formula	system	method	force on Cu at 130.55 fs (positive back toward the surface) [eV/Å]	force on Cu at 174.55 fs (positive back toward the surface) [eV/Å]
clean Cu(111) surface after addition of 13.7 H/nm²	recoil ejection of Cu from the surface, kick along the outward normal to the Cu atom, which has 9 Cu-Cu and 3 Cu-H bonds to the surface and lies 0.79 Å below the highest atom, 0.66 nm² cell at 0 K, one trajectory after a recoil of 5.653 eV	r2SCAN molecular dynamics	0.61	0.27